{"compound": "splitting of surface-bound C2H2 into surface-bound CHC and one hydrogen adatom on the (001) face of beta-Mo2N terminated by molybdenum and nitrogen", "method": "rev-vdW-DF2", "remark": "this method missed its lab check", "activation barrier from the adsorbed reactant [eV]": 0.33, "energy of the transition state relative to the gas-phase reactant [eV]": -2.43}
{"compound": "Si(111), with one H on each top Si atom, then modified (added HCl: 0.9 per nm²)", "system": "recoil ejection of SiCl from the surface, kick along the outward normal to the group SiCl as a whole, which has 3 Si-Si bonds to the surface and whose Si lies 2.24 Å below the highest atom, 1.15 nm² cell at 0 K, one trajectory after a recoil of 9.623 eV", "method": "r²SCAN molecular dynamics", "kinetic energy of the SiCl along the normal (at 124.09 fs) [eV]": 0.80}
{"compound": "bare W(110)", "system": "reaction [C5H7O2]* + Mo(NtBu)2(NMe2)2 → NMe2* + [C5H7O2]Mo(NtBu)2(NMe2)* (Mo(NtBu)2(NMe2)2 = bis(tert-butylimido)bis(dimethylamido)molybdenum) at a full inhibitor layer of acetylacetone (enol) (bound by Hacac → C5H7O2* + ½ H2; 2.7 per nm²), less one molecule per cell,, 1.48 nm² cell", "method": "optB88-vdW//r²SCAN+rVV10", "remark": "not checked against measurements", "reaction energy (from the separated reactants to the adsorbed products) [eV]": -0.77}
{"compound": "surface reaction COH_ads → OH_ads + C_ads at the Si-terminated (111) surface of CoSi2", "method": "rev-vdW-DF2", "remark": "not checked against measurements; the surface itself rearranges", "reaction energy (each species adsorbed separately) [eV]": -0.10}
{"compound": "single adsorbed Cu atom on Cu(100) surface-alloyed with Pd to 25% of the top layer", "method": "GGA-PBEsol", "remark": "not checked against measurements; the added element's arrangement is assumed", "hopping diffusion barrier in the easiest direction [eV]": 0.635, "barrier for exchange with a surface atom [eV]": 0.956}
{"compound": "Chevrel-phase Mo3S4", "system": "r2SCAN-optimized geometry", "method": "r²SCAN with spin–orbit coupling + Boltzmann transport with a constant mean free path", "remark": "not checked against measurements", "transverse orbital magnetoresistance Δρ/ρ (averaged over three axes, with field times mean free path at 100 T nm) [%]": 1.8, "transverse orbital magnetoresistance Δρ/ρ (averaged over three axes, with field times mean free path at 1000 T nm) [%]": 54, "longitudinal orbital magnetoresistance Δρ/ρ (averaged over three axes, with field times mean free path at 100 T nm) [%]": 0.86, "longitudinal orbital magnetoresistance Δρ/ρ (averaged over three axes, with field times mean free path at 1000 T nm) [%]": 23}
{"compound": "ferroelectric LiNbO3", "space_group": "R3c, no. 161", "system": "Y_Nb center", "method": "r²SCAN", "distance from the Y atom to its nearest neighbour, O (charge -2) [Å]": 2.14, "displacement of the Y atom from the lattice site (charge -2) [Å]": 0.01}
{"compound": "the reaction Ru(PhEt)* + O* → Ru* + cyclo[C(CH2CH3)CH(O)CHCHCHCH]* on Ru(10-15)", "system": "PhEt: ethylbenzene", "method": "rev-vdW-DF2", "remark": "this method missed its lab check; the barrier may be too low, as DFT didn't follow the whole path; a much lower path may exist; only an estimate, as no saddle converged", "activation barrier from the separately adsorbed reactants [eV]": 3.13}
{"compound": "the reaction NH3* → NH2* + H* on Mo(110) precovered with 2.9 (CH3)3CN per nm²", "system": "1.75 nm² cell", "method": "harmonic transition-state theory on RPBE//rev-vdW-DF2", "log10 of the forward rate constant in s⁻¹ (200 °C)": 6.2, "log10 of the forward rate constant in s⁻¹ (300 °C)": 7.3, "log10 of the forward rate constant in s⁻¹ (400 °C)": 8.1, "log10 of the backward rate constant in s⁻¹ (300 °C, per site at unit coverages)": -0.9}
{"compound": "OH⁻-induced rupture of the Si–Si bond in the model SiGe cluster Si(GeH3)2(OH)-SiH3 in water", "system": "with 3 extra explicit water molecules and 1 M etchant, via an associative route", "method": "ωB97M-V/SMD//B3LYP-D4", "remark": "this method missed its lab check", "electronic energy of the product complex relative to the separated reactants [kJ/mol]": -159.7}
{"compound": "(CH3)3CN overlayer on tetragonal MoSi2(110) (mixed Mo/Si termination)", "system": "surface cell area 1.61 nm²", "method": "rev-vdW-DF2", "remark": "a forced packing, past saturation", "work function (3.7 per nm²) [eV]": 3.00, "mean Bader charge per adsorbate (3.7 per nm²) [e]": -1.40}
{"compound": "amorphous SiO2 with 4.1 OH/nm²", "system": "(cyclopentadienyl)tris(dimethylamido)hafnium adsorbed on a full inhibitor layer of 1,2,4-triazole (bound by triazole + OH* → C2H2N3* + H2O; 3.4 per nm²), less one molecule per cell,, 1.45 nm² supercell", "method": "r²SCAN+rVV10", "remark": "one patch of a glass that a learned potential made; the slab has a lower form", "shortest distance from the molecule's Hf to an inhibitor's H [Å]": 3.18, "height of the precursor's Hf above the undisturbed layer's top heavy atom [Å]": 1.7, "net Bader charge of the adsorbed molecule [e]": 0.04}
{"compound": "amorphous HfO2 with 6.7 OH/nm²", "system": "reaction O-[C3H9Si]* + HfCp(NMe2)3 → O-Hf(C5H5)(NMe2)2* + [C3H9Si]NMe2 (HfCp(NMe2)3 = (cyclopentadienyl)tris(dimethylamido)hafnium) at a full inhibitor layer of (dimethylamino)trimethylsilane (bound by SiMe3(NMe2) + H* → SiC3H9* + C2H7N; 2.5 per nm²), 1.19 nm² supercell", "method": "optB88-vdW//r²SCAN+rVV10", "remark": "not checked against measurements; one patch of a glass that a learned potential made; other bonds change too; the separated products may be too high", "reaction energy (from the separated reactants to the separated products) [eV]": -0.20}
{"compound": "InGaZnO4 (amorphous)", "system": "O atom (bonded to 1 In, 1 Ga and 1 Zn; to 1 In, 1 Ga and 2 Zn without the defect; 2.31 Å from the defect) at an O vacancy (charge +2; the missing O was bonded to 1 In and 3 Zn; nearest metals Zn at 2.2 Å, In at 2.2 Å, Zn at 2.4 Å, Zn at 2.5 Å and Zn at 3.3 Å)", "method": "LAK on r²SCAN geometries", "remark": "such values missed their lab check; a learned potential made the glass", "quadrupole coupling C_Q of ¹⁷O [MHz]": 4.30}
{"compound": "fourth transition state in the aqueous cleavage of the Ga-O bond of Ga(OH)2(H2O)-OSi(OH)3 (a cluster model of a silicate of Ga) by HF2⁻", "system": "3 further explicit waters, etchant at 1 mol/L, a path on which the metal first binds the new group; at this point: Ga-O breaks", "method": "ωB97M-V/SMD//B3LYP-D4", "Ga-O Wiberg bond order (bond to the leaving group)": 0.06, "intrinsic atomic orbital charge on the central Ga [e]": 1.43, "intrinsic atomic orbital charge on the leaving O [e]": -0.92}
{"compound": "oxygen vacancy near the a-Al2O3/β-Ga2O3(-201) interface", "system": "1.4 Å into the amorphous Al2O3 from interface 1, total charge +1, reaction: H in the O vacancy → the vacancy + H on a nearby anion", "method": "HISS + transition-state theory with a kT/h prefactor", "remark": "one path at one site in one model; not checked against measurements", "log10 of the zero-point-corrected forward rate per second (at 125 °C)": -24.9, "log10 of the zero-point-corrected forward rate per second (at 400 °C)": -9.2}
{"compound": "interstitial H in amorphous In-Ga-Zn oxide (In:Ga:Zn = 1:3:2)", "system": "168-atom sample no. 4", "method": "HSE06 + transition-state theory with r²SCAN prefactors", "remark": "a learned potential made the glass; the activation energy is too high, to judge by measurements", "log10 of the defect's diffusivity in cm²/s (at 100 °C, Fermi level at the conduction band minimum, with trapping at charge -1)": -18.3, "log10 of the defect's diffusivity in cm²/s (at 200 °C, Fermi level at the conduction band minimum, with trapping at charge -1)": -14.7, "log10 of the defect's diffusivity in cm²/s (at 300 °C, Fermi level at the conduction band minimum, with trapping at charge -1)": -12.4, "log10 of the defect's diffusivity in cm²/s (at 400 °C, Fermi level at the conduction band minimum, with trapping at charge -1)": -10.8}
{"compound": "TiN(111) with a full monolayer of O at the next-layer N lattice sites and 1/3 ML H bonded to O", "system": "reaction O-H* + HfI4 → O-HfI3* + HI, 0.93 nm² supercell", "method": "r²SCAN+rVV10", "H-I distance at the transition state (a bond that the reaction forms) [Å]": 2.03, "Hf-O distance at the transition state (a bond that the reaction forms) [Å]": 2.19, "O-H distance at the transition state (a bond that the reaction breaks) [Å]": 1.09, "Hf-I distance at the transition state (a bond that the reaction breaks) [Å]": 4.00, "lower bound on the transition state's imaginary frequency [cm-1]": 32, "zero-point correction to the transition-state energy (relative to the separated reactants) [eV]": -0.10}
{"compound": "gaseous InMe", "system": "name: methylindium", "method": "ωB97X-D3(BJ)", "In-C distance [Å]": 2.220}
{"compound": "cubic SiC", "space_group": "F-43m, no. 216", "system": "intrinsic-type stacking fault on the (111) plane", "method": "LDA on r²SCAN geometries", "step in an electron's potential energy across the fault (going towards the cation face) [eV]": 0.243}
{"compound": "gas-phase reaction SiH3(OMe) → SiH2(OMe) + H", "method": "a collision-limit estimate on PBE0-D3(BJ)", "remark": "not checked against measurements", "log10 of an upper bound on the high-pressure rate constant in s⁻¹ (200 °C)": -23.3, "log10 of an upper bound on the high-pressure rate constant in s⁻¹ (300 °C)": -16.3, "log10 of an upper bound on the high-pressure rate constant in s⁻¹ (400 °C)": -11.3}
{"compound": "pair of neutral As and Zr atoms in vacuum", "system": "zero of energy at infinitely separated atoms, lowest electronic state obtained", "method": "scalar-relativistic Hartree-Fock", "remark": "not checked against measurements", "interaction energy (2.2 Å apart) [eV]": 0.097}
{"compound": "an adlayer of CN on Si-terminated ZrSi2(021) (axes c < a < b)", "system": "0.92 nm² cell", "method": "r²SCAN+rVV10//rev-vdW-DF2", "remark": "not checked against measurements", "mean formation energy per adsorbate (1.1 per nm², against CH4(g), NH3(g) and H2(g)) [eV]": 2.12, "mean formation energy per adsorbate (3.3 per nm², against CH4(g), NH3(g) and H2(g)) [eV]": 2.16}
{"compound": "gaseous PI", "system": "name: phosphorus monoiodide", "method": "binary-encounter-Bethe (BEB) theory on Hartree-Fock orbitals with an ωB97M-V threshold", "remark": "not checked against measurements", "electron-impact ionization rate coefficient (Maxwellian electrons, kT = 2 eV) [m³/s]": 6.1e-16, "electron-impact ionization rate coefficient (Maxwellian electrons, kT = 3 eV) [m³/s]": 4e-15, "electron-impact ionization rate coefficient (Maxwellian electrons, kT = 5 eV) [m³/s]": 2.1e-14, "electron-impact ionization rate coefficient (Maxwellian electrons, kT = 10 eV) [m³/s]": 8.6e-14}
{"compound": "CHCHCHCHC* dissociation to CHCHCCHC* + H* at the (0001) surface of cobalt", "method": "RPBE//rev-vdW-DF2", "remark": "not checked against measurements", "reaction energy (each species adsorbed separately) [eV]": 0.22}
{"compound": "aqueous oxidation of the Si-Si bond of Si(BH3⁻)(SiH3)(OH)-SiH3 (a cluster model of silicon with boron) by peracetic acid", "system": "oxidation by a one-step mechanism, 1 mol dm⁻³ etchant, 3 explicit water molecules added", "method": "LC-ωPBE-D3(BJ)/SMD//B3LYP-D4", "remark": "this method missed its lab check", "Gibbs energy of the reactant complex relative to the separated reactants (25 °C) [kJ/mol]": 17.6, "Gibbs energy of the transition state relative to the separated reactants (2 Si-O bonds form, Si-Si breaks, O-O breaks and 5 H transfers, 25 °C) [kJ/mol]": 131.3, "Gibbs energy of the product complex relative to the separated reactants (25 °C) [kJ/mol]": -501.5}
{"compound": "oxygen interstitial (O_i) in a-In-Ga-Zn-O with In:Ga:Zn = 2:1:2", "system": "charge 0, as a peroxide ion, with O bonded to Zn at 2.10 Å, In at 2.20 Å, In at 2.21 Å, and O bonded to In at 2.28 Å, In at 2.41 Å, In at 2.51 Å", "method": "r²SCAN", "remark": "a learned potential made the glass", "O-O bond length [Å]": 1.474, "highest harmonic wavenumber of the defect's atoms, with the host held [cm-1]": 840, "mean Bader charge of that O [e]": -0.72}
{"compound": "gas-phase reaction Ga(acac)3 + HF → GaF(acac)2 + Hacac", "system": "acac: acetylacetonato", "method": "transition-state theory on ωB97M(2)//PBE0-D3(BJ)", "remark": "not checked against measurements; the barrier from the reactants' complex may be much higher", "log10 of the rate per molecule in s⁻¹ under 100 Pa of the co-reactant (200 °C)": -4.5, "log10 of the rate per molecule in s⁻¹ under 100 Pa of the co-reactant (300 °C)": -3.3, "log10 of the rate per molecule in s⁻¹ under 100 Pa of the co-reactant (400 °C)": -2.4}
{"compound": "gas-phase electron-impact dissociative ionization e + MoCl2 → MoCl⁺ + Cl + 2e", "method": "CCSD(T)//ωB97X-D3(BJ)", "remark": "not checked against measurements", "thermochemical threshold energy at 0 K [eV]": 12.06}
{"compound": "gas-phase dissociation HfF4(PH3)⁻ → HfF3(PH3)⁻ (as loosely held pieces) + F", "method": "ωB97M-V//ωB97X-D3(BJ)", "remark": "not checked against measurements", "dissociation energy at 0 K [eV]": 6.13}
{"compound": "normal Si-Si bond close to the Si(001)/SiO2 interface in model 3", "system": "1.6 Å into the Si from interface 1, total charge 0, reaction: Si-Si + H2 → Si-H + H-Si", "method": "HSE", "remark": "one path at one site in one model; not checked against measurements", "reverse barrier [eV]": 1.69}
{"compound": "the gas-phase reaction B(iBu)Cl2 → BHCl2 + Me2C=CH2", "method": "r²SCAN-D4//PBE0-D3(BJ)", "remark": "not checked against measurements", "reaction enthalpy at 298 K [kJ/mol]": 126.4}